formula & symmetry & system & method & calculated widest band gap in the vicinity of the Fermi level [eV] & calculated gap between the highest occupied and lowest unoccupied levels [eV] \\
\hline
ZnSiO3 & Ibam & Cu substituting for Si, 1 in 8 & DFT-r2SCAN & 2.581 & 0.243 \\